DFT results

Calculations on 1T-HfS2 (P-3m1) with HSEsol yield a calculated band gap of 1.56 eV. Experimentally, it has a band gap of 1.96 eV.

Calculations on AsCd2I (#156) with PBEsol yield a calculated band gap of 0.00 eV.